## triclinic CuRu2P4O14 [P-1]
DFT (r2SCAN) results
vibrational free energy (50 K): 93 meV/atom
vibrational free energy (100 K): 91 meV/atom
vibrational free energy (200 K): 84 meV/atom
vibrational free energy (298 K): 70 meV/atom
vibrational free energy (600 K): -2 meV/atom
vibrational free energy (1000 K): -149 meV/atom